Calculated properties

* amorphous indium-zinc oxide (1:2 In:Zn), O atom (bonded to 2 In and 2 Zn; 2.99 Å from the defect) at an O vacancy with one H 2.5 Å away (charge -1; as H on metal; the missing O was bonded to 1 In and 3 Zn; the metals nearest to the vacant site are In at 1.6 Å, Zn at 1.8 Å, Zn at 1.8 Å, Zn at 2.1 Å and In at 3.4 Å): r2SCAN (remark: not checked against measurements; a learned potential made the glass; it may ionize in a larger cell; metals trap two of the electrons, and in HSE06 such forms are almost never as stable as charge +1; without the cell's charged background, about 0.2 eV higher per unit of positive charge; with the core hole its sign may differ) initial-state O 1s binding-energy shift (relative to its element's mean in the defect-free film) 0.03 eV, initial-state O 1s binding-energy shift (relative to the same atom without the defect) 0.15 eV
* wurtzite GaN (space group P63mc), Na on Ga's site, charge -2, C3v symmetry, local vibrational mode: the highest of 7, mostly of atoms other than the defect's Na, 2-fold degenerate: RPBE at r2SCAN's lattice (remark: may lie within the host's longitudinal optical band) harmonic wavenumber 769 cm-1
* GaMe3 adsorbed on Si(111), with one OH on each top Si atom, molecular adsorption, coverage 0.87 nm⁻²: HSE06-D3//r2SCAN+rVV10 (remark: not checked against measurements; an idealized termination) adsorption energy (negative if bound) -0.75 eV
* thermal ALD of rhodium on Rh(111) with [RhCl(CO)2]2 as the precursor, followed by O3 and then H2, doses: 10 Pa for 2 s then 100 Pa for 10 s then 100 Pa for 10 s, with 5 s purges: a mean-field microkinetic model on RPBE//rev-vdW-DF2 (worse than guessing on published processes) (remark: this model missed its lab check; the model has no sink for the precursor's carbon, so any that stays limits growth; self-limited growth) net Rh growth per cycle (100 °C) 2.1 atoms/nm²
* IrO2 (space group P42/mnm), Hf migration by the vacancy mechanism, on Ir's site, paired with a vacancy of Ir: r2SCAN (remark: this method missed its lab check; a structure wasn't relaxed in its final electronic state) activation energy of diffusion at a fixed vacancy concentration 4.79 eV
* α-aluminum(III) oxide (space group #167), Zr–Zr complex (Zr_{Al}–Zr_{Al}), charge +1, spin 1/2, about D3 symmetry, nucleus: Zr with 6 O at 2.02 to 2.16 Å, part of the defect and with the most spin, mean of 2 alike: r2SCAN on HSE06 geometries (remark: hardly checked against measurements for such a metal; the orbital term is left out, and may be large; the isotropic part lacks core polarization; in a test radical the isotropic part was over 25% off the all-electron value) axial ⁹¹Zr hyperfine coupling b (A∥ = a + 2b) -7.77 MHz
* AlN(10-10) with all top-layer Al and N atoms singly terminated by NH2 and H, respectively, etch step *Al + *NH2 + HCl(g) + H2O(g) → *Al-Cl + H2O(g) + NH3(g) (HCl turning NH2 into NH3, with H2O as the proton's relay), periodic slab with a lateral area of 0.93 nm²: transition-state theory on HSE06-D3(BJ)//r2SCAN+rVV10 (remark: not checked against measurements; a higher saddle may lie on the way; the products lie above the transition state; the saddle covers only a later part of the step) log10 of the rate constant of crossing the barrier in s⁻¹ (from the start of the path, 25 °C) -9.1, log10 of the rate constant of crossing the barrier in s⁻¹ (from the start of the path, 250 °C) 0.4, log10 of the rate constant of crossing the barrier in s⁻¹ (from the start of the path, 600 °C) 5.5
* bare monoclinic HfO2(001), ordered monolayer of the phosphonic acid C6H2F5O3P (R-PO(OH)2 → RPO3H* + H*, R = pentafluorophenyl, H* on a surface anion), 3.79 molecules per nm², 2 per cell: rev-vdW-DF2 (remark: this kind of calculation missed its lab check; protons moved, so the layer isn't quite the equation's product; includes a rearrangement of the surface) monolayer thickness (from the uncoated surface's top atom to the molecules', not counting H) 6.6 Å